Calculated properties

* Mg3Sc3CuGe2 (P-62m), (10-10) slab, 6.0 Å thick layer: DFT-r2SCAN surface energy γ 1.35 J/m2
* NbW4Mo5 (P4/mmm), (101) slab, 9.3 Å thick layer: DFT-HSE06 theoretical bandgap energy 0.00 eV
* ordered BiSbSTe0.5Se1.5 (Cm): SCAN effective mass of electrons 0.24 m_e
* Ca2MgPd3As4 (P-4m2), Au_Pd defect (4-fold site), substituted fraction x = 1/12: optB88-vdW electronic density of states near the Fermi level (within about 0.4 eV) 0.354 states/eV per atom
* ScMoO4F (C2/m), (001) slab, 14.8 Å thick layer: HISS theoretical minimum vertical band gap 6.167 eV
* Hf4Ru3Ir (I4/mmm), (100) slab, 9.1 Å thick layer: DFT-PBEsol electron work function 4.46 eV
* Cs2LiBi (Cmcm), neutral V_Bi defect, 32-atom simulation cell: DFT-HSE06 (remark: doubtful) theoretical widest DOS gap near the Fermi level E_F 0.646 eV, net spin magnetic moment per cell 1 μB
* SrGaSi (I41md), neutral C_i defect, 30-atom simulation cell: DFT-r2SCAN electronic density of states near the Fermi level (within about 0.4 eV) 0.353 states/eV per atom
* Cs2CdGeTe4 (I-42m), (100) slab, 4.5 Å thick layer: DFT-r2SCAN surface energy γ 0.20 J/m2
* ZrTiNbN3 (C2/c), (010) slab, 14.0 Å thick layer: DFT-HSE06 (remark: doubtful: it includes the strain energy of another functional's geometry) surface energy γ 2.51 J/m2
* Y4Ir4Ga (C2/m), neutral Ga_Ir defect (10-fold site), pure-element reservoirs, 27-atom supercell: r²SCAN+SOC (remark: doubtful: it includes the strain energy of another functional's geometry) defect formation enthalpy ΔH_f 0.76 eV
* Au3Ag3In2 (P3m1): DFT-r2SCAN (remark: doubtful: it includes the strain energy of another functional's geometry) ΔH_f 0.03 eV per atom
* HfZrN2 (P-6m2), (11-20) surface, 9.4 Å film: DFT-PBEsol electron work function 3.88 eV
* ordered Ga0.75Al0.25Se0.625S0.375 (P3m1), neutral H_i defect, pure-element reservoirs, 48-atom supercell: HSE06+D3(BJ) (remark: doubtful: it includes the strain energy of another functional's geometry) defect formation enthalpy ΔH_f 1.69 eV
* HfV3N4 (Pm-3m): DFT-PBEsol electronic density of states near the Fermi level (within about 0.4 eV) 0.828 states/eV per atom
* Cu3Ru3Nb2 (P-3m1): DFT-r2SCAN mass density 10.03 g cm⁻³, ⟨d_NN⟩ 2.546 angstrom, a 5.517 angstrom, unit-cell parameter c 8.540 angstrom, average bond length from Nb to its 12 closest atoms 2.734 angstrom
* NbSe2IBr (P-1), sheet, 1 layer: r²SCAN+D3(BJ) theoretical minimum vertical band gap 1.428 eV
* Ti2Nb3N5 (C2/m), (001) slab, 4.8 Å thick layer: CHGNet 0.3.0 (machine-learned potential) surface energy γ 0.87 J/m2
* MnS2 (R-3m), sheet, 3 layers: rev-vdW-DF2 net magnetic moment μ 0.93 μB per atom
* MgPdGa (Pnma), (100) slab, 8.7 Å thick layer: DFT-HSE06 electron work function 3.58 eV
* KLiZnTe2 (C2/m), (100) surface, 12.0 Å film: DFT-PBEsol EA 2.68 eV
* WVO4 (Pbcn): MGGAC (remark: not the ground state) electronic density of states near the Fermi level (within about 0.4 eV) 0.340 states/eV per atom, spin polarization ratio near the Fermi energy 71.27 %, largest local magnetic moment (spin contribution) 2.116 μB
* Sc4AsS3 (I4/mmm): DFT-PBEsol electronic density of states near the Fermi level (within about 0.2 eV) 0.463 states/eV per atom, Voigt–Reuss–Hill shear modulus 59.42 GPa, Young's modulus E in the Hill approximation 149.9 GPa, elastic modulus C11 248.5 GPa, elastic modulus C12 33.32 GPa, elastic modulus C13 31.60 GPa
* MoRu6Al5 (Immm), (001) surface, 19.0 Å film: DFT-PBEsol electronic density of states near the Fermi level (within about 0.2 eV) 0.587 states/eV per atom
* ScGe (Pnma), (001) slab, 8.1 Å thick layer: DFT-HSE06 electron work function 3.88 eV
* ordered Rb0.5K0.5AuS (Amm2), P_S defect (6-fold site), substituted fraction x = 1/8: DFT-PBEsol net spin magnetic moment per cell 1 μB, largest local magnetic moment (spin contribution) 0.299 μB
* VMo (Fd-3m): DFT-r2SCAN electronic density of states near the Fermi level (within about 0.2 eV) 0.841 states/eV per atom, ⟨v_F⟩ 5.330 10⁵ m/s
* K2VCl3F (Immm): HSE12s (remark: not the ground state) theoretical bandgap energy 4.12 eV
* CuAu-type NbIr, Y_Ir defect, substituted fraction x = 1/16: DFT-PBEsol electronic density of states near the Fermi level (within about 0.4 eV) 0.760 states/eV per atom
* La2YIn3Te6 (C2/m), (010) slab, 6.7 Å thick layer: DFT (LDA) ionization potential 3.89 eV
* Nd2Fe2O3Se2 (I4/mmm): DFT-r2SCAN (remark: doubtful: the cell isn't fully relaxed) electronic density of states near the Fermi level (within about 0.2 eV) 0.235 states/eV per atom, spin polarization ratio near the Fermi energy -99.37 %, largest local magnetic moment (spin contribution) 3.279 μB
* LaCr4Se8 (R-3m), Mn_Cr defect (site 2 of 2), substituted fraction x = 1/8: DFT-PBEsol electronic density of states near the Fermi level (within about 0.4 eV) 0.392 states/eV per atom, spin polarization ratio near the Fermi energy 72.23 %, net spin magnetic moment per cell 23.01 μB, largest local magnetic moment (spin contribution) 3.161 μB